DFT results

Within GFN1-xTB (tight binding), In6P5Sb [Cm] (+1% uniaxial strain along [100]) is found to have a strain energy Es of 0.390 meV atom⁻¹ and a longitudinal stress in uniaxial tension (+) or compression (−) of 0.456 GPa.
B-α SnCsI₃ (uniaxially strained by +1.6% along [001]) was studied in PW91, where its strain energy Es equals 1.308 meV atom⁻¹ and its longitudinal stress in uniaxial tension (+) or compression (−) equals 0.518 GPa.
Within SevenNet-l3i5+D3(BJ) (machine-learned potential), Zr3GeO8 [I-42m] (+0.5% uniaxial strain along [100]) is found to have a strain energy Es of 0.149 meV atom⁻¹ and a longitudinal stress in uniaxial tension (+) or compression (−) of 0.942 GPa.
Within optB88-vdW, monoclinic Cd₄SSeTe₂ [#6] (+2.4% (001) biaxial strain) is found to have a strain energy Es of 6.607 meV atom⁻¹ and an average in-plane stress (tensile positive) of 1.393 GPa.
Within PBE, orthorhombic TaBiBa₂O₆ [#25] (uniaxially strained by +3% along [001]) is found to have a strain energy Es of 1.751 meV atom⁻¹ and a longitudinal stress in uniaxial tension (+) or compression (−) of 1.081 GPa.
Within PBE, Zn3STe2 [Cm] (-3% biaxial strain in the (010) plane) is found to have a strain energy Es of 15.89 meV atom⁻¹ and an average in-plane stress (tensile positive) of -3.126 GPa.
Within EAM (force field), tetragonal Ni₂Pt₃Fe₅ [#123] (-1.5% (100) biaxial strain) is found to have a strain energy Es of 3.569 meV atom⁻¹ and an average in-plane stress (tensile positive) of -3.095 GPa.
rhombohedral IrCoSr₃O₆ [#167] (+4.5% (0001) biaxial strain) was studied in CHGNet 0.3.0 (machine-learned potential), where its strain energy Es equals 23.38 meV atom⁻¹ and its average in-plane stress (tensile positive) equals 5.702 GPa.
Within GFN1-xTB (tight binding), NiCu7 [Fm-3m] (+1% biaxial strain in the (001) plane) is found to have a strain energy Es of 0.525 meV atom⁻¹ and an average in-plane stress (tensile positive) of 0.489 GPa.
delafossite CuAlO2 [R-3m] (+2.4% biaxial strain in the (0001) plane) was studied in PET-OMAD-S (machine-learned potential), where its strain energy Es equals 11.47 meV atom⁻¹ and its average in-plane stress (tensile positive) equals 7.362 GPa.
wurtzite MgO (-2.4% [11̄00] uniaxial strain, lateral dimensions fixed) was studied in MACE-MPA-0+D3(BJ) (machine-learned potential), where its strain energy Es equals 4.512 meV atom⁻¹ and its longitudinal stress in uniaxial tension (+) or compression (−) equals -5.119 GPa.
HfSnO4 [Cmmm] (+1% uniaxial strain along [100]) was studied in rev-vdW-DF2, where its strain energy Es equals 1.211 meV atom⁻¹ and its longitudinal stress in uniaxial tension (+) or compression (−) equals 3.064 GPa.
Cr3TaCN3 [P3m1] (+1.6% uniaxial strain along [0001]) was studied in PET-MAD-S 1.6 (machine-learned potential), where its strain energy Es equals 4.297 meV atom⁻¹ and its longitudinal stress in uniaxial tension (+) or compression (−) equals 9.468 GPa.
tetragonal HfZnCu₂Se₄ [#82] (uniaxially strained by +1% along [001]) was studied in MACE-MPA-0 (machine-learned potential), where its strain energy Es equals 0.233 meV atom⁻¹ and its longitudinal stress in uniaxial tension (+) or compression (−) equals 0.317 GPa.
Within SevenNet-0 (machine-learned potential), KLaTiO4 [P4/nmm] (+1.6% biaxial strain in the (001) plane, other dimensions held) is found to have a strain energy Es of 4.775 meV atom⁻¹ and an average in-plane stress (tensile positive) of 3.122 GPa.
tetragonal CuO [#131] (-1.5% (001) biaxial strain) was studied in CHGNet 0.3.0 (machine-learned potential), where its strain energy Es equals 2.468 meV atom⁻¹ and its average in-plane stress (tensile positive) equals -2.266 GPa.
orthorhombic SiO₂ [#33] (uniaxially strained by +2.4% along [001]) was studied in PBEsol, where its strain energy Es equals 1.328 meV atom⁻¹ and its longitudinal stress in uniaxial tension (+) or compression (−) equals 1.410 GPa.
trigonal CH [#164] (shear strain of +1.5% between the [112̄0] and [11̄00] directions) was studied in SevenNet-0+D3(BJ) (machine-learned potential), where its strain energy Es equals 0.652 meV atom⁻¹ and its shear stress σs equals 2.367 GPa.
Within SevenNet-l3i5 (machine-learned potential), hexagonal InV₂C [#194] (-1.5% (0001) biaxial strain) is found to have a strain energy Es of 4.936 meV atom⁻¹ and an average in-plane stress (tensile positive) of -4.007 GPa.
Within MACE-MPA-0 (machine-learned potential), α-Si3N4 [P31c] (-0.8% biaxial strain in the (0001) plane) is found to have a strain energy Es of 1.891 meV atom⁻¹ and an average in-plane stress (tensile positive) of -3.683 GPa.
Within PET-OMat-S+D3(BJ) (machine-learned potential), tetragonal AuAgF₄ [#140] (-1% (001) biaxial strain) is found to have a strain energy Es of 0.506 meV atom⁻¹ and an average in-plane stress (tensile positive) of -0.549 GPa.
tetragonal ZrHfO₄ [#115] (-0.75% (001) biaxial strain) was studied in PET-OMat-S (machine-learned potential), where its strain energy Es equals 2.235 meV atom⁻¹ and its average in-plane stress (tensile positive) equals -4.220 GPa.
Within PBEsol, a two-dimensional crystal of Fe₂STe (+2.4% in-plane uniaxial strain perpendicular to the shortest lattice vector) (remark: doubtful) is found to have a strain energy Es of 0.417 meV atom⁻¹ and a 2D uniaxial stress σ (positive in tension) of 0.474 N/m.
Within PBE, a two-dimensional crystal of MoNbTe₄ (+1% equibiaxial in-plane strain) is found to have a strain energy Es of 2.279 meV atom⁻¹ and an avg. in-plane σ2D (tension > 0) of 0.968 N/m.
monoclinic SnCSi₂O₈ [#5] (-1.5% (001) biaxial strain) was studied in PBE, where its strain energy Es equals 1.530 meV atom⁻¹ and its average in-plane stress (tensile positive) equals -0.934 GPa.
orthorhombic Ni₂Co₃Si₁₀ [#71] (shear strain of +3.6% between the [001] and [100] directions) was studied in GFN1-xTB (tight binding), where its strain energy Es equals 1.058 meV atom⁻¹ and its shear stress σs equals 0.678 GPa.
tetragonal HgPt₅P [#123] ((001) biaxial strain, ε∥ = +3.6%, ε⊥ = 0) was studied in SevenNet-l3i5 (machine-learned potential), where its strain energy Es equals 52.02 meV atom⁻¹ and its average in-plane stress (tensile positive) equals 12.77 GPa.
Within PBEsol, rhombohedral FeNi [#166] (+0.5% (0001) biaxial strain) (remark: doubtful) is found to have a strain energy Es of 0.613 meV atom⁻¹.
trigonal Ga₃InSe₃S [#156] (uniaxially strained by +1.5% along [11̄00]) was studied in PBE+D3(BJ), where its strain energy Es equals 1.311 meV atom⁻¹ and its longitudinal stress in uniaxial tension (+) or compression (−) equals 1.130 GPa.
hexagonal Al₃Mn₆ZrAs₃ [#187] (+3% (0001) biaxial strain) was studied in PET-OMat-S (machine-learned potential), where its strain energy Es equals 24.82 meV atom⁻¹ and its average in-plane stress (tensile positive) equals 8.431 GPa.
BiSb [R3m] (+4.5% uniaxial strain along [0001]) was studied in PW91, where its strain energy Es equals 4.947 meV atom⁻¹ and its longitudinal stress in uniaxial tension (+) or compression (−) equals 0.935 GPa.
Within PBE, trigonal Sn₂GeSeTe₂ [#164] (-1.5% (101̄0) biaxial strain) is found to have a strain energy Es of 3.812 meV atom⁻¹ and an average in-plane stress (tensile positive) of -1.343 GPa.